Ni3Si (Pm-3m), Ge dissolved, chemical-potential range limited by precipitation of the pure elements or by vacancies forming spontaneously, without other compounds as competing phases by optB86b-vdW on r2SCAN geometries (remark: not checked against measurements) → equilibrium interstitial diffusion activation energy Q in the Ni-rich limit, measured from its lowest-energy site 5.31 eV, equilibrium interstitial diffusion activation energy Q in the Si-rich limit, measured from its lowest-energy site 4.13 eV